Calculated properties

Crystal	Space group	System	Functional	Remark	Result
single Au adatom on Au(111) at +1.5% biaxial strain	-	-	PBEsol	not checked against measurements	hopping barrier along the easiest diffusion direction 0.157 eV
gaseous AlCl3⁺	-	doublet, cation of: aluminium trichloride	ωB97X-D3(BJ)	-	harmonic normal-mode frequency no. 1 of 6 counted from the lowest 112 cm⁻¹; harmonic normal-mode frequency no. 2 of 6 counted from the lowest 149 cm⁻¹; harmonic normal-mode frequency no. 3 of 6 counted from the lowest 195 cm⁻¹; harmonic normal-mode frequency no. 4 of 6 counted from the lowest 396 cm⁻¹; harmonic normal-mode frequency no. 5 of 6 counted from the lowest 402 cm⁻¹; harmonic normal-mode frequency no. 6 of 6 counted from the lowest 748 cm⁻¹
VAl3	#139	chlorine interstitial (Cl_i), D0_22 structure	RPBE	not checked against measurements; a host atom left its site as it relaxed	ΔE_f relative to the most stable Cl site (Al-rich limit set by E_f = 0 for a native defect) 3.85 eV; ΔE_f relative to the most stable Cl site (V-rich limit set by E_f = 0 for a native defect) 2.39 eV; formation energy above that of the most favorable Cl site, for chemical potentials at the middle of their allowed range 2.81 eV
amorphous mixed oxide of indium, gallium and zinc in the atomic proportions 1:3:6	-	Ga atom (bonded to 4 O at 1.83 to 1.92 Å) (the lower in coupling of 2 such), quenched sample no. 1, free of defects	r2SCAN with semicore states	such values missed their lab check; a learned potential made the glass	quadrupole interaction constant C_Q of the ⁷¹Ga nucleus 14.0 MHz
BF3 precursor or reactant on an unpassivated monoclinic ZrO2(-111) surface	-	molecular adsorption, coverage 0.75 nm⁻²	r2SCAN+rVV10	-	distortion energy of the surface on adsorption 1.01 eV; ΔE_def of the adsorbate 2.59 eV; interaction energy between the distorted adsorbate and distorted surface -6.08 eV; nonlocal vdW term of the adsorption energy -0.26 eV; zero-point vibrational energy difference upon adsorption 0.03 eV; ω_max of the adsorbate (harmonic) 1282 cm⁻¹
amorphous In-Ga-O with In:Ga = 1:5	-	O atom (neighbours Ga at 1.86 Å (which has 5 O), Ga at 1.87 Å (4 O), Ga at 1.90 Å (5 O); 3.82 Å from the defect) at an O vacancy (charge 0; the missing O was bonded to 3 Ga; nearest metals Ga at 1.5 Å, Ga at 1.8 Å, Ga at 2.1 Å, Ga at 3.2 Å and Ga at 3.5 Å)	r2SCAN	not checked against measurements; a learned potential made the glass; with the core hole its sign may differ	initial-state O 1s core-level binding energy shift relative to the O average in the defect-free film 0.48 eV; O 1s binding energy shift without final-state effects, relative to the same atom in the absence of the defect 0.60 eV
amorphous mixed oxide of indium, gallium and zinc in the atomic proportions 4:1:1	-	O atom (bonded to 3 In; 3.76 Å from the defect) at an O vacancy holding one H (charge -1; as H on metal; the missing O was bonded to 3 In and 1 Zn; nearest metals Ga at 1.7 Å, In at 1.7 Å, In at 2.5 Å, In at 2.9 Å and Zn at 3.2 Å)	HSE06 on r2SCAN geometries	such values missed their lab check; a learned potential made the glass; metals trap two of the electrons, and in HSE06 such forms are almost never as stable as charge +1	¹⁷O quadrupolar coupling constant C_Q 6.15 MHz
gas-phase reaction SbMe3 + HF → SbMe2F + CH4	-	-	r2SCAN-D4//PBE0-D3(BJ)	not checked against measurements; the barrier from the reactants' complex may be much higher	one-step barrier height in enthalpy at 298 K with respect to the free reactants 104.0 kJ mol⁻¹
a-SiO2 slab with 4.1 surface OH per nm²	-	reaction [CHO2]* + HfCl4 → Cl* + [CHO2]HfCl3 at a full inhibitor layer of HCOOH (bound by HCOOH + OH* → CHO2* + H2O; 4.1 per nm²), in-plane cell area 1.45 nm², pressure of the gas 10 Pa	transition-state theory on rev-vdW-DF2//r2SCAN+rVV10	not checked against measurements; from a constrained structure, not a true saddle; one patch of a glass that a learned potential made; the slab has a lower form; with estimated vibrations	log₁₀ of the net reaction rate per surface site (s⁻¹) at 150 °C, side reactions ignored -4.6; log₁₀ of the net reaction rate per surface site (s⁻¹) at 250 °C, side reactions ignored -4.0; log₁₀ of the net reaction rate per surface site (s⁻¹) at 350 °C, side reactions ignored -3.5
the first intermediate in the aqueous cleavage of the Si-O bond of SiF3-OPO(OH)2 (a cluster model of phosphosilicate glass) by HF with H3O⁺	-	3 further explicit waters, etchant at 1 mol/L, its parts already together, associative path; at this point: adduct	B3LYP-D4/C-PCM	-	Si–O(leaving group) distance 1.671 Å
removal of one iodine atom from an isolated SiHFBrI molecule to leave SiHFBr	-	-	ωB97M-V//ωB97X-D3(BJ)	not checked against measurements	bond dissociation energy D_0 3.19 eV
L12 ScAl3	-	substitutional phosphorus impurity at the scandium site (PSc)	PBEsol	not checked against measurements	P_min, lowest principal value of the elastic dipole tensor P_ij (P > 0 for expansion) -0.6 eV; intermediate principal elastic dipole component (sign convention: positive = expansive) 3.6 eV; maximum eigenvalue of the elastic dipole tensor P_ij (positive = expansive) 3.6 eV
amorphous In-Ga-Zn oxide (In:Ga:Zn = 2:1:1)	-	O atom (bonded to 1 In and 2 Ga; 3.19 Å from the defect) at interstitial H (charge -1; as H on metal; nearest metals Zn at 1.6 Å, In at 1.8 Å, In at 3.2 Å, In at 3.4 Å and Ga at 3.5 Å)	HSE06 on r2SCAN geometries	such values missed their lab check; a learned potential made the glass; usually not the lowest form at this charge; includes a lasting rearrangement of the glass	¹⁷O quadrupolar coupling constant C_Q 4.69 MHz
the second intermediate in the aqueous cleavage of the Si-N bond of Si(NH2)2F-NHSiH3 (a cluster model of silicon nitride) by HF with HCl	-	3 further explicit waters, etchant at 1 mol/L, its parts already together, associative path; at this point: adduct	ωB97M-V/SMD//B3LYP-D4	-	WBI of the Si–N bond to the leaving group 0.55; q_IAO(central Si) 1.88 e; IAO partial charge of the leaving nitrogen atom -0.98 e
gas-phase dissociative ionization e⁻ + BCl(NMe2) → BCl + NMe2⁺ + 2 e⁻	-	-	PBE0-D3(BJ)//ωB97X-D3(BJ)	not checked against measurements; a ground state's spin is unsure; the ion is taken intact, though it has a lower isomer	thermochemical threshold at 0 K 12.57 eV
gas-phase dissociative ionization e⁻ + Mo(iPrCp)2H → Mo(iPrCp)H⁺ + iPrCp + 2 e⁻	-	-	PBE0-D3(BJ)//ωB97X-D3(BJ)	not checked against measurements; a ground state's spin is unsure	thermochemical threshold at 0 K 10.93 eV